Calculated properties

- BeOsKH7 (space group #5): DFT-r2SCAN formation energy -0.19 eV per atom
- Fe2GeO5 (space group #14): DFT-r2SCAN formation energy -1.66 eV per atom
- Co9Cu3O16 (space group #21): r2SCAN+U formation energy -1.15 eV per atom
- CoRhBi3 (space group Cmmm): DFT (LDA) formation energy 0.02 eV per atom
- TcReHf4Ba6O18 (space group #10): DFT-r2SCAN formation energy -3.22 eV per atom
- MoY (space group #12): DFT-r2SCAN formation energy 0.10 eV per atom
- LiNi(SO4)F (space group P-1): r2SCAN+U formation energy -1.94 eV per atom
- NbCO4 (space group #14): r2SCAN+rVV10 formation energy -2.14 eV per atom